DFT results

- TiNbO₄, slab model of the (010) surface, ~10 Å slab cut parallel to {110} of the tetragonal parent structure, with S occupying the outermost O sites: LDA work function Φ 5.27 eV
- Ta₂SiC in P4/mmm, No. 123: PBE K_0 212 GPa
- BiTeI in P3m1, sheet, 2 layers: PBE+D4 energy of cleavage 0.32 J m-2
- ordered In₂S₂.₅Se₀.₅ in C2, No. 5: SevenNet-l3i5 (machine-learned potential) volume 23.5 Å^3/atom
- β-PbO in Pbcm, Sb substituting for Pb, 1 in 16: MACE-MPA-0 (machine-learned potential) (remark: doubtful: it includes the strain energy of another functional's geometry) energy of substitution -0.17 eV
- ordered MoSSe₀.₅Te₀.₅ in P3m1, No. 156, Br_Se, 1 of 4 replaced: MACE-MPA-0+D3(BJ) (machine-learned potential) energy of substitution 0.56 eV
- NiPdAl4O8 in F-43m: revPBE total magnetic moment per atom 0.01 μB/atom
- ZrWC₂ in P-6m2, No. 187, (11-20) face, film 6.2 angstroms in thickness: LDA density of states within about 0.2 eV of the Fermi energy 0.570 states/eV per atom
- ordered Ge₀.₂₅Si₀.₇₅O₂ in P2/m, No. 10, Ga_Si (site 2 of 2), 1 of 12 replaced: PET-OMat-S (machine-learned potential) energy of substitution 3.85 eV
- Hf3Ge3N8 in R3: MACE-MPA-0 (machine-learned potential) c11 161.3 GPa, c12 101.8 GPa, c13 110.4 GPa, c33 212.2 GPa, c44 27.26 GPa
- PdTaNbS6, neutral S vacancy (site 5 of 6) in a sheet, 27-atom cell: PBE thickness excluding van der Waals radii 3.673 Å, average outward relaxation of the first-neighbor shell around the defect 0.147 Å, maximum host-atom displacement 0.251 Å
- BaTeO3 in P21/m: r²SCAN heat of formation -2.15 eV per atom